Crystal	Symmetry	Case	expt.	Method	Result
NO2	P1	spin polarization neglected	NO2 (ionic nitrosonium nitrate, orthorhombic, Pna21): bulk modulus = 42.3 GPa (298 K, Vinet fit, extrapolated to zero pressure, X-ray diffraction compression)	r2SCAN+rVV10	bulk elastic modulus 13 GPa
BiTlCs2Cl6	P2_1/c	-	-	r2SCAN+rVV10	D_calc 4.44 g/cm^3; energy above the convex hull of competing phases 18 meV per atom; cohesive energy (E_coh) 3.16 eV/atom
SnMg2S4	Pmn2_1	-	SnMg2S4 (orthorhombic, Pnma): density = 3.237 g/cm³ (single crystal, calculated from X-ray cell)	r2SCAN	D_calc 2.76 g/cm^3; cohesive energy (E_coh) 3.75 eV/atom
Rb3I2	R-3m	-	-	optB86b-vdW	enthalpy of formation -1.20 eV/atom